r²SCAN+rVV10 predicts that Hf$_{0.5}$Zr$_{0.5}$O$_{2}$, polar orthorhombic Pca21 structure, O sublattice 1.56% vacant with no charge compensation (in-plane lattice fixed to the polar phase's (001) plane at +2% biaxial strain, most stable orientation of this phase, one Hf$_{16}$Zr$_{16}$O$_{63}$ special quasirandom structure) (remark: not checked against measurements) has a minimum pseudocubic lattice parameter of 4.976 Å, a middle pseudocubic lattice parameter of 5.140 Å and a largest pseudocubic lattice parameter of 5.354 Å.

rev-vdW-DF2 predicts that the F penetration TS at TiSi(210) (Si/Ti-terminated) (axes b < c < a, 1.0 F atoms/nm², between its most stable site on the surface and that up to 2.15 Å deep) has a lower transverse-mode frequency of fluorine in the rigid-lattice approximation of 379 cm^-1 and a frequency ν of the stiffer of the two F vibrations perpendicular to the diffusion path, host held fixed of 460 cm^-1.

PBEsol on r²SCAN geometries predicts that Cd migration by the vacancy mechanism in Ni2Al3 (space group P-3m1) (starting from Cd on Ni's site and a vacancy of Ni, whose lowest pair has Cd moved to Al's site, rich limits set by the pure elements or spontaneous vacancies, ignoring other compounds) (remark: the same calculation in r2SCAN missed its lab check; an upper bound; diffusion in real samples may be far faster) has an activation energy of diffusion with equilibrium vacancies, Ni-rich of 4.28 eV and an activation energy of diffusion with equilibrium vacancies, Al-rich of 2.72 eV.

LC-ωPBE-D3(BJ)/SMD//B3LYP-D4 predicts that the SiF$_{3}$-BH$_{3}$⁻ Si-B bond cleaved by HF$_{2}$⁻ in water (cluster model of boron-doped silicon) (3 additional explicit water molecules, 1 M etchant, associative mechanism) (remark: this method missed its lab check; the change with temperature is unreliable; continuum solvation is poor at so high a charge) has a log10 k (Eyring, per bond, k in s⁻¹, 80 °C, 1 M etchant) of -4.8.

harmonic transition-state theory on RPBE//rev-vdW-DF2 predicts that MoBr$_{4}$* dissociation into MoBr$_{3}$* and Br* on Si-terminated Mo$_{3}$Si(110) with 14.8 preadsorbed H atoms per nm² (slab area 1.35 × 10⁻¹⁴ cm² per cell) (remark: the layer rearranges into a higher form than its reference, and a lower one may exist; may be too fast, as any rise to the separated fragments isn't counted) has a log10(s$_{r}$) at 300 °C, with s$_{r}$ the reactive sticking coefficient without blocking by the layer of -1.3.

HSE06 on r²SCAN geometries predicts that an extra Sn atom in amorphous Ta3N5 (charge +4, Fermi level at mid-gap, mean over cells' lowest sites) (remark: not checked against measurements; a learned potential made the glass) has a solution energy (atomic Sn reference) of -4.82 eV.

transition-state theory on rev-vdW-DF2 on r²SCAN+rVV10 geometries gives one H2 molecule in vitreous ZnSnO$_{3}$ (remark: not checked against measurements; a learned potential made the glass; for the intact gas, which may also react with the glass; uncertain by an order of magnitude or more; a real film may be far more permeable; in some cells one of the path's saddles is unconfirmed, so the barrier may be too low, or a lower path may be missing, or the gas reacts beyond the saddle, or the energy may include a settling of the glass) a log10 P (P in mol m⁻¹ s⁻¹ Pa⁻¹, dilute gas, 25 °C, median of 3 cells) of -44.9, a log10 P (P in mol m⁻¹ s⁻¹ Pa⁻¹, dilute gas, 200 °C, median of 3 cells) of -33.4 and a log10 P (P in mol m⁻¹ s⁻¹ Pa⁻¹, dilute gas, 400 °C, median of 3 cells) of -27.6.

r²SCAN-D4/SMD//B3LYP-D4 gives the aqueous reaction with reactants H$_{2}$O$_{2}$ and Si(OH)$_{3}$(SiH$_{2}$F) and products H$_{2}$O and Si(OH)$_{3}$(OSiH$_{2}$F) (purely implicit solvation in pure water, undissociated molecules at 1 M) (remark: checked against only a few measurements) a Gibbs free energy change for the reaction at 25 °C of -573.4 kJ mol⁻¹.

HSE06 ΔSCF gives a Zn atom (bonded to 4 O at 1.92 to 2.07 Å; 3.6 Å from the defect's centre; 1.2 Å into the amorphous HfO2 from the interface) at an O vacancy (charge +2; 2.4 Å into the amorphous InGaZnO4 from the interface) in a stack of a-HfO$_{2}$/a-InGaZnO$_{4}$ stack (remark: atoms' shifts narrowly missed their lab check; one small model of the interface; includes a wider rearrangement of the stack; atoms move off their sites) a XPS binding-energy shift of Zn 2p from the same atom's defect-free value of 0.40 eV.

r²SCAN with HSE06 band edges predicts that iron incorporated on the hafnium sublattice in ferroelectric orthorhombic hafnium dioxide (under the most favourable growth conditions for the dopant, Δμ_Fe = -2.59 eV and Δμ_Hf = -9.15 eV relative to the elemental phases) (remark: not checked against measurements) has an energy of formation for net charge +1 with the electron chemical potential at the VBM of 0.88 eV, an energy of formation for net charge 0 with the electron chemical potential at the VBM of 2.01 eV, an energy of formation for net charge -1 with the electron chemical potential at the VBM of 3.33 eV, an energy of formation for net charge -2 with the electron chemical potential at the VBM of 6.93 eV, an energy of formation for net charge -3 with the electron chemical potential at the VBM of 12.35 eV and an energy of formation for net charge -4 with the electron chemical potential at the VBM of 17.92 eV.

r²SCAN+rVV10 on rev-vdW-DF2 geometries gives an ordered monolayer of the amine C10H6F17N (R-NH2 → RNH2*, R = 1H,1H,2H,2H-perfluorodecyl) on uncoated NiAl(110) substrate (remark: this kind of calculation missed its lab check) an optimal packing density among 2.47, 2.89 and 3.46 (lowest energy per molecule) of 2.89 molecules/nm².

HSE06 on r²SCAN geometries predicts that a Ga atom (bonded to 4 O; to 5 O without the defect; 3.93 Å from the defect) at an O vacancy holding two H (charge +2; as one H on metal and a hydroxyl; the missing O was bonded to 2 In and 2 Ga; nearest metals Ga at 1.8 Å, Ga at 1.9 Å, In at 2.7 Å, In at 3.2 Å and Ga at 3.5 Å) in indium gallium oxide (amorphous, 2 In per 1 Ga) (remark: such values missed their lab check; a learned potential made the glass; includes a lasting rearrangement of the glass) has a ⁷¹Ga NMR quadrupolar coupling parameter C_Q of 24.2 MHz.

HSE06 on r²SCAN geometries gives an O atom (bonded to 3 In and 1 Zn; 3.25 Å from the defect) at an O vacancy (charge 0; the missing O was bonded to 1 In, 1 Ga and 1 Zn; nearest metals Zn at 1.6 Å, Ga at 1.6 Å, In at 2.2 Å, Ga at 3.2 Å and Ga at 3.7 Å) in non-crystalline In–Ga–Zn oxide with [In]:[Ga]:[Zn] = 3:2:1 (remark: such values missed their lab check; a learned potential made the glass; the sign means little, as η is near 1) a ¹⁷O quadrupole coupling constant (C_Q) of -2.69 MHz.

r²SCAN+rVV10 with HSE06 band edges predicts that Ti on Mg's site in Mg3CdTe4 (space group P-43m) (an ordered alloy) (remark: spin-orbit coupling matters here, and is left out; less sure for a partly filled d or f shell; the host's gap may be too narrow; this method missed its lab check) has a transition level ε(2+/+) measured from the VBM of 0.57 eV, a transition level ε(2+/+) measured down from the CBM of 2.18 eV, a transition level ε(+/0) measured from the VBM of 1.31 eV and a transition level ε(+/0) measured down from the CBM of 1.44 eV.

DLPNO-CCSD(T)/CBS//B3LYP-D4 plus ωB97M-V/SMD solvation predicts that the aqueous reaction with reactants SiHF$_{2}$(SiH$_{3}$) and HOCl and products HCl and SiF$_{2}$(OH)(SiH$_{3}$) (purely implicit solvation in pure water, undissociated molecules at 1 M) (remark: checked against only a few measurements) has a Gibbs free energy change for the reaction at 25 °C of -376.1 kJ mol⁻¹.

r²SCAN-D4/SMD//B3LYP-D4 with no outer waters predicts that the aqueous conversion of [Zr(C4H2O4)(OH)2(H2O)2] (distorted octahedral, singlet, ligand bound by 2 carboxyl O) to [Zr(C4H2O4)(OH)2(H2O)5] (square antiprismatic, singlet, ligand bound by 1 carboxyl O) (balanced by liquid water; ligand, in any protonation state: maleate) (remark: not checked against measurements) has a standard-state Gibbs free energy change (25 °C) of 33.1 kJ mol⁻¹.

rev-vdW-DF2 on r²SCAN+rVV10 geometries gives the reaction Ge-Ge + H2O → Ge-OH + H-Ge of one molecule with one Ge-Ge bond in vitreous GeSe (representative site, bond length 2.56 Å, first shell of attacked Ge: 1 Se + 2 Ge, first shell of leaving Ge: 1 Se + 3 Ge at 98°, 128°, 132° to the bond) (remark: barely checked against measurements; a learned potential made the glass; probably about 0.2 eV too low, to judge by coupled cluster on molecules; the attacked bond doesn't fully break; includes a lasting rearrangement of the glass) a saddle-point energy (isolated molecule + pristine glass taken as zero) of 1.63 eV.

RPBE on rescaled r²SCAN geometries predicts that the W_Mo-N_i pair in molybdenum (space group Im$\bar{3}$m, cubic) (3.93 Å pair in a 108-site cell, 1 host atom common to both first shells, N–Mo coordination number 6) (remark: not checked against measurements) has an E$_{bind}$ (> 0 attractive, < 0 repulsive) of -0.027 eV.

HSE06 on r²SCAN geometries gives a Ga atom (bonded to 4 O; 3.46 Å from the defect) at interstitial H (charge +1; as a hydroxyl; nearest metals Ga at 2.5 Å, Ga at 2.5 Å, Ga at 2.8 Å, Ga at 2.8 Å and In at 3.0 Å) in non-crystalline In–Ga–Zn oxide with [In]:[Ga]:[Zn] = 1:4:1 (remark: such values missed their lab check; a learned potential made the glass; the sign means little, as η is near 1) a ⁷¹Ga NMR quadrupolar coupling parameter C_Q of 14.8 MHz.

r²SCAN on HSE06 geometries gives silicon incorporated on the zirconium sublattice next to magnesium incorporated on the zirconium sublattice in monoclinic zirconium oxide (space group P2$_{1}$/c, monoclinic) (charge -1, spin 1/2, about C1 symmetry, nucleus: O with 1 Si at 1.60 Å, 1 Zr at 2.10 Å and 1 Mg at 2.18 Å, 2.7 Å from the atom with the most spin) (remark: this charge is never the stable one) a quadrupolar coupling constant χ of oxygen-17 of -2.82 MHz and a Voronoi spin population of the atom of 0.033 electrons.

r²SCAN on HSE06 geometries gives chromium incorporated on the gallium sublattice in zinc-blende gallium(III) phosphide (charge 0, spin 3/2, about C3v symmetry, nucleus: P with 3 Ga at 2.35 Å and 1 Cr at 2.38 Å, 2.38 Å from the atom with the most spin) (remark: the isotropic part lacks core polarization) an isotropic hfcc a(³¹P) of -13.4 MHz and an axial hyperfine parameter b of phosphorus-31 (with A∥ = a + 2b) of 2.49 MHz.

harmonic transition-state theory on r²SCAN+rVV10//rev-vdW-DF2 gives the elementary step CF$_{3}$C(O)CCO* + * → CC(CF$_{3}$)O* + CO* on Rh(100) (remark: the same calculation in rev-vdW-DF2 missed its lab check on barriers) a log10 of the forward rate constant in s⁻¹ at 200 °C of 7.8, a log10 of the forward rate constant in s⁻¹ at 300 °C of 8.8, a log10 of the forward rate constant in s⁻¹ at 400 °C of 9.4 and a common logarithm of the rate constant of the back reaction in s⁻¹ per site, at 300 °C and unit coverages of 1.0.

DD-PBE0 on HSE06 geometries predicts that a vacancy on the magnesium sublattice next to titanium incorporated on the magnesium sublattice in periclase (magnesia) (charge -1, spin 1/2, about Cs symmetry, nucleus: Ti with 6 O at 1.95 to 2.17 Å, part of the defect and with the most spin) (remark: transition-metal guests' couplings missed their lab check; much of the isotropic part may be the PAW potential's error; the orbital term is left out, and may be large) has an isotropic hyperfine parameter a for ⁴⁷Ti of 45.6 MHz.

r²SCAN+rVV10 predicts that the removal of one surface atom as W(g) on bare W(100) surface (periodic surface cell, 0.80 nm² in area) (remark: not checked against measurements; an upper bound; r2SCAN+rVV10's magnetism here may be an artefact) has a removal energy at the easiest site found, with any ligands taken from the surface of 8.80 eV.